First-principles data

crystal, symmetry, system, functional, remark, result
ZrSe2I2, -, "Hf substituting for Zr in a sheet, 16.7% Hf", HSE12s, -, valence band maximum below the vacuum level 6.41 eV
V4WRu, Cmmm, -, MACE-MPA-0 (machine-learned potential), -, ΔHf -0.20 eV atom⁻¹
Ca2Pt2Ga, P-1, -, r²SCAN, -, cell parameter a 5.657 Å; unit cell dimension b 5.665 Å; c-axis lattice parameter 7.782 Å
PtPd2Ag6, C2/m, -, HSE, -, density of states N(E) averaged over approximately EF ± 0.4 eV 0.211 states/eV per atom
Na3MgHP2O8, P-1, "neutral V_Na (3-fold site), 45 atoms per supercell", r²SCAN, -, mean radial displacement of the defect's first coordination shell (positive outward) 0.033 Å; maximum displacement of a host atom from its unrelaxed position 0.354 Å
Fe5Co2Pd2Ni, P4/mmm, "Cr_Fe (next to 4 Co, 4 Fe and 4 Pd), x_Cr = 10%", r²SCAN, doubtful: it relaxed to a cell whose proportions differ from the given one's by over 8%, density of states N(E) averaged over approximately EF ± 0.4 eV 0.668 states/eV per atom; spin polarization near the Fermi level -36.48 %; total magnetic moment per cell 40.63 μB; largest local magnetic moment (spin contribution) 3.256 μB
(100)-oriented Ca2MgAsSb surface, Cmc21, 6.6-Å-thick slab, r²SCAN, -, surface formation energy 0.93 J m⁻²
(001)-oriented SnGeO4 surface, Pmmm, 9.8-Å-thick slab, BEEF-vdW, doubtful: it includes the strain energy of another functional's geometry, surface formation energy 1.05 J m⁻²